1. chromium vanadium oxide (Cr2VO6) (Pbcn): r2SCAN+U site-projected magnetic moment of Cr 2.08 Bohr magnetons, site-projected magnetic moment of V 0.16 Bohr magnetons
2. SrNbVO6 (P3): r2SCAN energy above the convex hull 47 meV per atom, atomisation energy per atom 6.26 eV per atom, density 4.42 g cm⁻³